| formula | symmetry | method | result |
|---|---|---|---|
| FeSnF₆·6H₂O | R3̄, no. 148 | r2SCAN+U+rVV10 | in-plane electron effective mass m*ab 0.75 mₑ; electron m* (∥ c) 0.70 mₑ |
| MnZn₂MgS₄ | I4̄2m, no. 121 | r2SCAN meta-GGA | in-plane electron effective mass m*ab 0.36 mₑ; electron m* (∥ c) 0.39 mₑ |
| C₄H₄F₃LiO₆S | P2₁/c, no. 14 | r2SCAN+rVV10 | electron effective mass at 35° from the normal to the bc plane 4.9 mₑ; conduction-band effective mass along b 6.0 mₑ; me* at 19° from [101̄] 8.8 mₑ |
| BaAg2Ta2O7 | I4/mmm | r2SCAN meta-GGA | in-plane electron effective mass m*ab 0.79 mₑ; electron m* (∥ c) 0.43 mₑ |
| PtK₃O₂ | Pnnm, no. 58 | r2SCAN meta-GGA | electron effective mass along the a axis 25 mₑ |
| PaRb₂Br₂Cl₄ | I4/mmm, no. 139 | r2SCAN+rVV10 | in-plane electron effective mass m*ab 11 mₑ; electron m* (∥ c) 5.2 mₑ |
| Na2PbGeBr6 | R3 | r2SCAN+rVV10 | in-plane electron effective mass m*ab 0.88 mₑ; electron m* (∥ c) 0.66 mₑ |
| C18H13ClN2O2 | P-1 | r2SCAN+rVV10 | me* at 12° from [11̄1̄] 1.6 mₑ; me* at 10° from [111̄] 3.1 mₑ; me* at 16° from [101] 5.7 mₑ |
| MgCd(AsO4)F | C2/c | r2SCAN meta-GGA | conduction-band effective mass along b 0.34 mₑ; electron effective mass at 12° from the a axis 0.37 mₑ; me* at 12° from the ab-plane normal 0.40 mₑ |
| Pd₂SeBr₂ | I4₁/amd, no. 141 | r2SCAN+rVV10 | in-plane electron effective mass m*ab 1.9 mₑ; electron m* (∥ c) 0.45 mₑ |
| Er₂Te₄SO₁₄ | P1̄, no. 2 | r2SCAN meta-GGA | me* at 18° from [101] 1.8 mₑ; conduction-band effective mass at 15° to the b direction 2.2 mₑ; electron effective mass at 20° from the normal to the bc plane 6.2 mₑ |
| ZnCuAg₂F₆ | P2₁/c, no. 14 | r2SCAN meta-GGA | conduction-band effective mass along b 19 mₑ; electron effective mass along the a axis 19 mₑ |